DFT results

Si-I, sulfur-vacancy complex (VSi–SSi), charge -1, spin 1/2, about Cs symmetry, nucleus: Si with 4 Si at 2.36 to 2.40 Å, 4.14 Å from the atom with the most spin, mean of 2 alike | HSE06 (remark: sensitive to the k-mesh; rough, as it's sensitive to the k-mesh; the isotropic part lacks core polarization) | ²⁹Si Fermi contact term -32.3 MHz | anisotropic part b of the silicon-29 hyperfine interaction (where A∥ = a + 2b) -3.94 MHz